Computed values

Compound; Symmetry; Case; Method; Remark; Result
Si; Fd-3m; Pt on Si's site at the Frank partial of vacancy type, Burgers vector 1/3⟨111⟩, line along ⟨110⟩, fault plane (111), core structure: 5/7 ring, with every atom fourfold, one defect per 15.4 Å of line; r2SCAN; -; "nearest-neighbor distance of Pt at the dislocation core, charge state 0 2.37 Å; Löwdin charge on Pt at the dislocation core in charge state 0 0.49 e; distance of the lowest-energy site from the dislocation core centre, charge state 0 0.3 Å; excess Voronoi volume of its most stable site in the clean dislocation core, for charge state 0 -3.4 %"
Pt atom inserted into amorphous HfO2; -; charge state 0, averaged over the lowest-energy site in each cell; r2SCAN; "this method missed its lab check; a learned potential made the glass"; d_min(Pt–X), X = any neighbouring atom 2.02 Å